Simulation summary

According to HSE06 on r2SCAN geometries, Sc on Ga's site at the threading edge (a-type) dislocation in GaN (P63mc) (Burgers vector 1/3⟨11-20⟩, line along [0001], glide plane (1-100), core structure: 8 ring, one defect per 10.4 Å of line) (remark: not checked against measurements) has an equilibrium charge state q at the dislocation core for EF = E_VBM + Eg/2 of 0.00 e and a thermodynamically stable defect charge state in bulk, midgap Fermi level of 0.00 e. According to HSE06 on r2SCAN geometries, interstitial Cu at the P core of the Lomer edge dislocation in indium phosphide (InP) (F-43m) (Burgers vector 1/2⟨110⟩, line along ⟨110⟩, glide plane (001), core structure: 5/7 ring, one defect per 16.7 Å of line) (remark: not checked against measurements; the crystal between the cell's cores is strongly sheared) has an equilibrium charge state q at the dislocation core for EF = E_VBM + Eg/2 of 1 e and a thermodynamically stable defect charge state in bulk, midgap Fermi level of 1 e.